We ran DFT (PBEsol) on SiGe3O8 in C2/m, monoclinic and found that its atomic volume is 9.0 Å3/atom.
We ran r2SCAN+D4 on In3Al2Sb5 in I-4m2, tetragonal and found that its atomic volume is 32.4 Å3/atom.
When ScBiOS2 in Ima2, orthorhombic is calculated with vdW-DF3-opt1, the atomic volume is 18.7 Å3/atom.
We ran DFT (PBEsol) on TeSe2 in P4_12_12, tetragonal and found that its atomic volume is 29.3 Å3/atom.